DFT results

r2SCAN+rVV10 gives hexagonal NbAu2 (10-10)/hexagonal Ti2AlC (0001) an interface separation energy of 4.61 J m⁻², a smallest cross-interface atomic separation of 2.62 Å and a V_CPD of 0.716 eV. r2SCAN+rVV10 predicts that hexagonal TlInS2 (10-12)/tetragonal BaTiO3 (100), coincidence cell 2 has an interface separation energy of 0.776 J m⁻², a smallest cross-interface atomic separation of 2.53 Å and an interface dipole potential step ΔV of -0.331 eV. r2SCAN+rVV10 predicts that P63/mmc AgAlO2(10-10) on P42/mnm TiO2(100) has an interface separation energy of 0.306 J m⁻², a smallest cross-interface atomic separation of 2.48 Å and an interface dipole potential step ΔV of -0.132 eV. r2SCAN+rVV10 with HSE06 band edges gives monolayer MgAl2Se4 stacked on monolayer Mo0.75W0.25Te2 (remark: this method failed a lab check: barrier for holes) a barrier height for holes going from Mo0.75W0.25Te2 to MgAl2Se4 of 0.393 eV.